Computed values

- Nb3Sb2S6 (space group P63/mcm): r2SCAN density of states at the Fermi level with spin-orbit coupling 0.39 per eV per atom